- CdV$_{2}$Se$_{4}$ [No. 227], with the lattice vectors of CdCr$_{2}$Se$_{4}$: SCAN computed band-gap energy 0.0 eV
- 3R-WS$_{2}$ [No. 160]: PBE+D3(BJ) density 7.905 g/cm3, mean nearest-neighbour (NN) spacing 2.407 Å, length of lattice vector a 3.157 Å, lattice constant c 18.10 Å, shortest W–X distance (X any atom) 2.407 Å; vs observed: density = 7.73 g/cm³ (3R), a = 3.162, c = 18.35 Å (3R)
- AgGaOS [P3m1]: MACE-MPA-0 (machine-learned potential) (remark: without LO-TO splitting) highest-frequency Γ mode without LO–TO splitting 387 cm⁻¹
- beta-AuSe [No. 12], initial space group C2/m, form 1: PBE mean density of states in a window of roughly ±0.2 eV centred on E$_{F}$ 0.186 states/eV per atom